Computed values

According to harmonic transition-state theory on optB88-vdW//rev-vdW-DF2, the reaction SiHCl3* → SiHCl2* + Cl* on Ni/Si-terminated NiSi(111) precovered with 2.6 Si per nm² (1.16 nm² cell) (remark: the same calculation in rev-vdW-DF2 missed its lab check on clean surfaces' barriers) has a log10(k_1/s⁻¹), forward step, T = 200 °C of -0.5, a log10(k_1/s⁻¹), forward step, T = 300 °C of 1.8, a log10(k_1/s⁻¹), forward step, T = 400 °C of 3.3, a lg(k_rev/s⁻¹) at 300 °C, site-normalised, unit coverages of -4.3 and a log10 γ at 300 °C, γ = reaction probability per gas-surface collision of -10.0. At the harmonic transition-state theory on rev-vdW-DF2 level, MoO2(HCl)N* → MoO2N* + HCl* on the Mo/N-terminated β-Mo2N(001) surface (remark: this method missed its lab check on barriers; only an estimate, as no saddle converged; further bonds break past the saddle) shows a log10(k_1/s⁻¹), forward step, T = 200 °C of 12.1, a log10(k_1/s⁻¹), forward step, T = 300 °C of 12.1, a log10(k_1/s⁻¹), forward step, T = 400 °C of 12.2 and a lg(k_rev/s⁻¹) at 300 °C, site-normalised, unit coverages of 10.8. According to harmonic transition-state theory on r2SCAN+rVV10//rev-vdW-DF2, breakdown of BHOH already adsorbed on ruthenium (0001) into BH* and OH* (remark: the same calculation in rev-vdW-DF2 missed its lab check on barriers; a bond is so stretched that an adsorbate may be little more than its pieces) has a log10(k_1/s⁻¹), forward step, T = 200 °C of -5.7, a log10(k_1/s⁻¹), forward step, T = 300 °C of -2.6 and a log10(k_1/s⁻¹), forward step, T = 400 °C of -0.4. At the harmonic transition-state theory on optB88-vdW//rev-vdW-DF2 level, the breakup of surface-bound SiClOC(CH3)(CHC(CH3)(O)) into surface-bound acac and SiCl fragments on the IrSi(011) slab terminated by silicon (bulk cell edges b < a < c) (acac: acetylacetonate) (remark: the same calculation in rev-vdW-DF2 missed its lab check on barriers) shows a log10(k_1/s⁻¹), forward step, T = 200 °C of 2.0, a log10(k_1/s⁻¹), forward step, T = 300 °C of 4.2, a log10(k_1/s⁻¹), forward step, T = 400 °C of 5.7 and a lg(k_rev/s⁻¹) at 300 °C, site-normalised, unit coverages of 12.5. According to harmonic transition-state theory on RPBE//rev-vdW-DF2, the surface reaction CH2CHCHC_ads → CHCHCHC_ads + H_ads on single-crystal Mo(110) has a log10(k_1/s⁻¹), forward step, T = 200 °C of 10.6, a log10(k_1/s⁻¹), forward step, T = 300 °C of 11.1, a log10(k_1/s⁻¹), forward step, T = 400 °C of 11.5 and a lg(k_rev/s⁻¹) at 300 °C, site-normalised, unit coverages of 5.0. At the harmonic transition-state theory on optB88-vdW//rev-vdW-DF2 level, the reaction Al(CH3CH(CH2)CH3)3* → Al(CH3CH(CH2)CH3)2* + CH3CH(CH2)CH3* on Al/Ni-terminated NiAl(110) precovered with 3.0 (Cp) per nm² (cell cross-section 1.64 nm^2) (remark: the same calculation in rev-vdW-DF2 missed its lab check on clean surfaces' barriers; it may split as it lands; the barrier may be too high, as the path starts above the reactants' lowest state; the saddle has no imaginary mode on a rigid slab; may be too fast, as any rise to the separated fragments isn't counted) shows a log10(k_1/s⁻¹), forward step, T = 200 °C of -7.4, a log10(k_1/s⁻¹), forward step, T = 300 °C of -4.2 and a log10(k_1/s⁻¹), forward step, T = 400 °C of -2.0. According to harmonic transition-state theory on optB88-vdW//rev-vdW-DF2, the reaction SiH4* → SiH3* + H* on Ir(111) precovered with 7.8 Si per nm² (1.03 nm² cell) (remark: the same calculation in rev-vdW-DF2 missed its lab check on clean surfaces' barriers) has a log10(k_1/s⁻¹), forward step, T = 200 °C of 7.3, a log10(k_1/s⁻¹), forward step, T = 300 °C of 8.1, a log10(k_1/s⁻¹), forward step, T = 400 °C of 8.6, a lg(k_rev/s⁻¹) at 300 °C, site-normalised, unit coverages of 1.0 and a log10 γ at 300 °C, γ = reaction probability per gas-surface collision of -3.5. According to harmonic transition-state theory on rev-vdW-DF2, Al–Br scission in adsorbed Al(CH3CH(CH2)CH3)3Br yielding surface-bound Al(CH3CH(CH2)CH3)3 and Br fragments on Al/Sc-terminated Al3Sc(111) (remark: this method missed its lab check on barriers; only an estimate, as no saddle converged) has a log10(k_1/s⁻¹), forward step, T = 200 °C of 9.0, a log10(k_1/s⁻¹), forward step, T = 300 °C of 9.7, a log10(k_1/s⁻¹), forward step, T = 400 °C of 10.2 and a lg(k_rev/s⁻¹) at 300 °C, site-normalised, unit coverages of 6.4. At the harmonic transition-state theory on r2SCAN+rVV10//rev-vdW-DF2 level, the reaction SiBr* → Br* + Si* on Si/Ti-terminated C54-TiSi2(131) (axes a < b < c) (remark: the same calculation in rev-vdW-DF2 missed its lab check on barriers) shows a log10(k_1/s⁻¹), forward step, T = 200 °C of 10.9, a log10(k_1/s⁻¹), forward step, T = 300 °C of 11.2, a log10(k_1/s⁻¹), forward step, T = 400 °C of 11.5 and a lg(k_rev/s⁻¹) at 300 °C, site-normalised, unit coverages of -2.4. According to harmonic transition-state theory on rev-vdW-DF2, the reaction Ni(cyclo[C(CHCH3)CHCHCHCH])(EtCp)* → Ni(EtCp)* + cyclo[C(CHCH3)CHCHCHCH]* on Ni(111) (remark: this method missed its lab check on barriers) has a log10(k_1/s⁻¹), forward step, T = 200 °C of 8.8, a log10(k_1/s⁻¹), forward step, T = 300 °C of 9.6, a log10(k_1/s⁻¹), forward step, T = 400 °C of 10.2 and a lg(k_rev/s⁻¹) at 300 °C, site-normalised, unit coverages of 7.1. According to harmonic transition-state theory on rev-vdW-DF2, splitting of chemisorbed SiHI3 into adsorbed SiI3 and a hydrogen adatom on Si-terminated NbSi2(10-12) (remark: this method missed its lab check on barriers; an adsorbate has partly split; the path may rise further; only an estimate, as no saddle converged) has a log10(k_1/s⁻¹), forward step, T = 200 °C of 9.1, a log10(k_1/s⁻¹), forward step, T = 300 °C of 9.7 and a log10(k_1/s⁻¹), forward step, T = 400 °C of 10.1. At the harmonic transition-state theory on rev-vdW-DF2 level, Ta(CH3O)N* → Ta(CH3O)* + N* on ε-TaN(10-11) (N-terminated) (remark: this method missed its lab check on barriers; the saddle has no imaginary mode on a rigid slab) shows a log10(k_1/s⁻¹), forward step, T = 200 °C of -1.1, a log10(k_1/s⁻¹), forward step, T = 300 °C of 1.4, a log10(k_1/s⁻¹), forward step, T = 400 °C of 3.1 and a lg(k_rev/s⁻¹) at 300 °C, site-normalised, unit coverages of 9.1. At the harmonic transition-state theory on optB88-vdW//rev-vdW-DF2 level, the elementary step *RhF5 + *AlH3F → *RhHF5 + *AlH2F on the Rh(111) surface (remark: the same calculation in rev-vdW-DF2 missed its lab check on barriers; a much lower path may exist; only an estimate, as no saddle converged; further bonds break past the saddle) shows a 200 °C forward rate constant per site at unit coverages, log10(k/s⁻¹) of -8.5, a 300 °C forward rate constant per site at unit coverages, log10(k/s⁻¹) of -4.7 and a 400 °C forward rate constant per site at unit coverages, log10(k/s⁻¹) of -2.1. According to harmonic transition-state theory on r2SCAN+rVV10//rev-vdW-DF2, the reaction CoCl2* → CoCl* + Cl* on Co/Si-terminated CoSi(100) (remark: the same calculation in rev-vdW-DF2 missed its lab check on barriers; the energy of spin polarization is rev-vdW-DF2's; the slab's lower magnetic state isn't used) has a log10(k_1/s⁻¹), forward step, T = 200 °C of 4.9, a log10(k_1/s⁻¹), forward step, T = 300 °C of 6.3, a log10(k_1/s⁻¹), forward step, T = 400 °C of 7.3, a lg(k_rev/s⁻¹) at 300 °C, site-normalised, unit coverages of 11.0 and a log10 γ at 300 °C, γ = reaction probability per gas-surface collision of 0.0. According to harmonic transition-state theory on rev-vdW-DF2, the reaction Mo((CH3)3CN)(N(CH3)2)* → Mo((CH3)3CN)* + N(CH3)2* on Si-terminated tetragonal MoSi2(112) (remark: this method missed its lab check on barriers; only an estimate, as no saddle converged) has a log10(k_1/s⁻¹), forward step, T = 200 °C of 4.5, a log10(k_1/s⁻¹), forward step, T = 300 °C of 5.9, a log10(k_1/s⁻¹), forward step, T = 400 °C of 7.0 and a lg(k_rev/s⁻¹) at 300 °C, site-normalised, unit coverages of 5.7. According to harmonic transition-state theory on rev-vdW-DF2, the reaction CH3OH* → CH3* + OH* on Si-terminated CoSi2(111) (remark: this method missed its lab check on barriers) has a log10(k_1/s⁻¹), forward step, T = 200 °C of 3.4, a log10(k_1/s⁻¹), forward step, T = 300 °C of 5.3, a log10(k_1/s⁻¹), forward step, T = 400 °C of 6.7, a lg(k_rev/s⁻¹) at 300 °C, site-normalised, unit coverages of -6.2 and a log10 γ at 300 °C, γ = reaction probability per gas-surface collision of -6.4.